Simulation summary

[r2SCAN] amorphous InGaZnO4, O atom (bonded to 1 Ga and 2 Zn; to 2 Ga and 2 Zn without the defect; 2.27 Å from the defect) at an O vacancy holding one H (charge +1; as H on metal; the missing O was bonded to 1 In, 1 Ga and 2 Zn; nearest metals Zn at 2.1 Å, Ga at 2.1 Å, In at 2.1 Å, Zn at 2.3 Å and Zn at 3.3 Å) (remark: not checked against measurements; a learned potential made the glass; without the cell's charged background, about 0.2 eV higher per unit of positive charge; with the core hole its sign may differ): initial-state O 1s core-level binding energy shift relative to the O average in the defect-free film = -0.06 eV, ΔE_B(O 1s, initial state) with respect to the same site in the defect-free cell = 0.20 eV